{"formula": "hydroxylated rutile SnO₂(110) with 4.7 terminal OH and 4.7 bridging OH per nm²", "case": "reaction O-H* + TiCl4 → O-TiCl3* + HCl (first ligand exchange), 1.29 nm² simulation cell", "xc": "r2SCAN+rVV10", "remark": "sensitive to the slab's thickness; the saddle may be that of another motion", "ZPE correction to the forward barrier from an intermediate [eV]": -0.11, "ΔE_ZPE of the TS with respect to the separated reactants [eV]": -0.09}
{"formula": "otherwise H-covered Si(110)", "case": "reaction Si(SiH3)4(g) → Si(SiH3)3* + SiH3* (dissociative adsorption) at two bonded surface atoms (bare Si and bare Si), 1.25 nm² cell", "xc": "r2SCAN+rVV10", "ZPVE correction to ΔE‡ referenced to the adsorbed reactants [eV]": -0.04, "change in zero-point energy from the separated reactants to the transition state [eV]": -0.04, "zero-point energy correction to the adsorption energy before reaction [eV]": 0.00, "ZPE correction to ΔEr, separated reactants → product [eV]": 0.04}
{"formula": "(101) face of α-cristobalite (SiO₂) bearing 4.9 single silanols (≡Si–OH) per square nanometre", "case": "reaction O-SnCl3* + H2O → O-SnCl2(OH)* + HCl (co-reactant's ligand exchange; following O-H* + SnCl4 → O-SnCl3* + HCl; the grafted Sn is bonded to one O of the surface), computational cell spanning 1.63 nm^2", "xc": "r2SCAN+rVV10", "ZPVE correction to ΔE‡ referenced to the adsorbed reactants [eV]": -0.13, "change in zero-point energy from the separated reactants to the transition state [eV]": 0.00, "zero-point energy correction to the adsorption energy before reaction [eV]": 0.12, "ΔE_ZPE of reaction, separated products minus separated reactants [eV]": -0.05}
{"formula": "Si₀.₅Ge₀.₅(100) 2×1 with a single Cl bonded to each dimer atom", "case": "etch step (*Ge)2SiCl2 + Cl(g) → (*Ge)SiCl3 + *Ge• (Cl• breaking the Si-Ge back bond, from the Si side; once the site has reacted with 1 Cl2), initial Si site coordination: 2 Cl at 2.03/2.09 Å + 2 Ge at 2.37/2.43 Å, A_cell = 1.22 nm²", "xc": "r2SCAN+rVV10", "remark": "includes the strain of a crowded layer; one random arrangement of the alloy; the saddle covers only a later part of the step; the saddle may be that of another motion", "ZPE correction to Ea (from the adsorbed state) [eV]": 0.00}
{"formula": "clean (110) surface of GaAs", "case": "reaction GaCl3(g) → GaCl2* + Cl* (dissociative adsorption; GaCl2 goes to the Ga atom and Cl to the As atom) at two top atoms that face each other across a trough (bare Ga and bare As), 1.35 nm² simulation cell", "xc": "r2SCAN+rVV10", "zero-point vibrational contribution to the activation energy out of the adsorbed precursor state [eV]": -0.04, "ΔE_ZPE of the TS with respect to the separated reactants [eV]": -0.01, "zero-point energy correction to the adsorption energy before reaction [eV]": 0.03, "change in the product's energy relative to the separated reactants on including ZPE [eV]": 0.01}
{"formula": "otherwise H-passivated 4H-SiC(0001)", "case": "reaction H(g) + CH3* → CH2* + H2(g) (abstraction by a radical) at a surface Si atom, H adsorbed on a neighbouring Si atom, 0.98 nm² slab cell", "xc": "r2SCAN+rVV10", "zero-point vibrational contribution to the activation energy out of the adsorbed precursor state [eV]": -0.07, "ΔE_ZPE of the TS with respect to the separated reactants [eV]": -0.04, "zero-point energy correction to the adsorption energy before reaction [eV]": 0.03}
{"formula": "(0001) face of β-Si₃N₄ bearing 6.0 NH₂ and 6.0 NH per 100 Å²", "case": "reaction N-H* + N-InMe2* → (N)2InMe* + CH4 (later ligand exchange; following N-H* + InMe3 → N-InMe2* + CH4; the grafted In is bonded to one N and two NH2 of the surface), computational cell spanning 1.50 nm^2", "xc": "r2SCAN+rVV10", "zero-point energy correction to the activation energy [eV]": -0.14, "zero-point vibrational energy correction to the reaction energy with the products separated [eV]": -0.09}
{"formula": "bare Ta(110)", "case": "reaction NH2* → NH* + H* (ligand's decomposition on a metal; following NH3 → NH2* + H), 1.23 nm² cell", "xc": "r2SCAN+rVV10", "ZPE correction to the barrier [eV]": -0.10, "zero-point vibrational energy (ZPVE) correction to the reaction energy [eV]": -0.08}
{"formula": "hydroxylated α-Al₂O₃ (0001) with a bridging OH density of 15.3 nm⁻²", "case": "reaction O-H* + O-Sn(OH)3* → (O)2Sn(OH)2* + H2O (condensation; following O-H* + SnCl4 → O-SnCl3* + HCl and then O-SnCl3* + H2O → O-SnCl2(OH)* + HCl and then O-SnCl2(OH)* + H2O → O-SnCl(OH)2* + HCl and then O-SnCl(OH)2* + H2O → O-Sn(OH)3* + HCl; the grafted Sn is bonded to one O and two OH of the surface), computational cell spanning 1.37 nm^2", "xc": "r2SCAN+rVV10", "zero-point energy correction to the activation energy [eV]": -0.07, "zero-point vibrational energy correction to the reaction energy with the products separated [eV]": -0.08}
{"formula": "H/Ge(001)-(2×1), H-covered everywhere but the reaction site", "case": "reaction SnH3* + H* → SnH2* + H2(g) (elimination from an adsorbed fragment; the group's H leaves with the other site's H) at neighbouring atoms of two dimers in one row (Ge-SnH3 and Ge-H), 2.56 nm² simulation cell", "xc": "r2SCAN+rVV10", "ZPE correction to the barrier [eV]": -0.09, "zero-point correction to ΔE_rxn, to the separated products [eV]": -0.11}
{"formula": "monoclinic HfO₂(1̄11) bearing 2.3 terminal OH and 2.3 bridging OH per nm² (hydroxylated)", "case": "reaction O-H* + SiMeCl3 → O-SiMeCl2* + HCl (first ligand exchange), computational cell spanning 1.31 nm^2", "xc": "r2SCAN+rVV10", "zero-point correction to the activation barrier (from the start of the path) [eV]": 0.00, "change in zero-point energy from the separated reactants to the transition state [eV]": 0.03, "ΔE_ZPE of reaction, separated products minus separated reactants [eV]": -0.11}
{"formula": "unpassivated Al(111) surface", "case": "reaction Ta(NMe2)5 → Ta(NMe2)4* + NMe2* (dissociative adsorption), 1.10 nm² simulation cell", "xc": "r2SCAN+rVV10", "remark": "the saddle may be that of another motion", "zero-point vibrational contribution to the activation energy out of the adsorbed precursor state [eV]": -0.03, "ΔE_ZPE of the TS with respect to the separated reactants [eV]": -0.03}
{"formula": "amorphous Si₂N₂O with 1.7 × 10¹⁴ NH₂/cm², 3.4 × 10¹⁴ OH/cm² and 3.4 × 10¹⁴ NH/cm²", "case": "etch step (*NH)2(*O)SiF + HCl(g) → (*NH)2SiClF + *OH (HCl breaking the Si-O back bond), on the Si atom starting with Si–F (1.59 Å), Si–O (1.64 Å) and Si–N (1.69, 1.71 Å) bonds, rupture of the 1.64 Å bond, 1.18 nm² per cell", "xc": "r2SCAN+rVV10", "remark": "a proton is already shared or passed in the adsorbed state; one patch of a glass that a learned potential made; one site of one small amorphous model; the surface is metastable, as it has a lower form", "barrier ZPE correction (referenced to the adsorbed initial state) [eV]": -0.01, "ZPE correction to the reactant adsorption energy [eV]": 0.13}